First-principles data

r2SCAN, against HSE06's band edges gives Na_{Sr} in Sn2Sr5P6 in #55 a donor level below the CBM of 0.74 eV, a deepest defect energy level (above the VBM or below the CBM, whichever is closer) of 0.27 eV and a dopant acceptor level above the VBM of 0.27 eV. r2SCAN, against HSE06's band edges predicts that H_{i} in ordered Ga0.75Al0.25P in #121 has a donor level below the CBM of 1.02 eV, a deepest defect energy level (above the VBM or below the CBM, whichever is closer) of 1.02 eV, an acceptor transition level relative to the valence band maximum of 1.26 eV and a defect formation energy of interstitial hydrogen in the +1 charge state for E_F at the top of the valence band of 1.04 eV.